DFT results

La5Mg3 (Cmmm) by PBE → bulk modulus 31 GPa
Pd5CdAs (P4/mmm) by r2SCAN → bulk modulus 154 GPa
CrGeHf (No. 62) by PBE → bulk modulus 125 GPa
CFe₂PrSi (No. 63), ISPIN = 1 by PBE → bulk modulus 160 GPa
CoReTa₂ (No. 225), ISPIN = 1 by r2SCAN → bulk modulus 264 GPa
BBeNi (No. 216) by PBE → bulk modulus 188 GPa
CsO₆VW (No. 11) by r2SCAN → bulk modulus 77 GPa
rock-salt InTe by r²SCAN+rVV10 → bulk modulus 50 GPa [lab value: bulk modulus = 69.7 GPa (6-coordinate)]
CuPSiZr (No. 129) by r2SCAN → bulk modulus 146 GPa
BiF₆Gd (No. 11) by r2SCAN → bulk modulus 120 GPa
GdGeRe₄Si (No. 10) by r2SCAN → bulk modulus 242 GPa
Au₄Ti (No. 87) by PBE → bulk modulus 148 GPa